At the HSE level, PuBaK2F8 (space group I-4m2) shows a calculated minimum direct energy gap of 3.95 eV.

According to HSE, SnCu2BaSe4 (space group I222) has a calculated minimum direct energy gap of 1.33 eV, a calculated band gap with SOC of 1.33 eV and a calculated direct band gap with SOC of 1.33 eV. Experimentally, SnCu2BaSe4 (Ama2) has a band gap of 1.8 eV. Experimentally, SnCu2BaSe4 (orthorhombic, Ama2) has a band gap of 1.72 eV.

At the r2SCAN+rVV10 level, HgNa2I4 (space group Fd-3m) shows a calculated minimum direct energy gap of 1.67 eV and a calculated band gap with SOC of 1.38 eV.

At the HSE level, C2H6N8O4 (space group P-1) shows a calculated minimum direct energy gap of 3.89 eV and a calculated band gap with SOC of 3.86 eV.

According to HSE, CsRbAs (space group Pmma) has a calculated minimum direct energy gap of 0.21 eV.

At the HSE level, AlTeBr (space group P2_1/c) shows a calculated minimum direct energy gap of 3.62 eV, a calculated band gap with SOC of 3.45 eV and a calculated direct band gap with SOC of 3.45 eV.

At the HSE level, VNaF4 (space group P2_1/c) shows a calculated minimum direct energy gap of 3.46 eV.

At the HSE level, TcCrO4Cl (space group P-1) shows a calculated minimum direct energy gap of 1.89 eV.

According to HSE, C5HN7 (space group P2_1/c) has a calculated minimum direct energy gap of 3.70 eV and a calculated band gap with SOC of 3.69 eV.

According to r2SCAN+rVV10, NaCs2SbS4 (space group Fddd) has a calculated minimum direct energy gap of 2.51 eV and a calculated band gap with SOC of 2.52 eV.

According to HSE, VTl2Br5 (space group Cmcm) has a calculated minimum direct energy gap of 2.25 eV and a calculated band gap with SOC of 2.18 eV.

According to HSE, Ag5Na3Cl8 (space group R-3m) has a calculated minimum direct energy gap of 3.02 eV and a calculated band gap with SOC of 2.99 eV.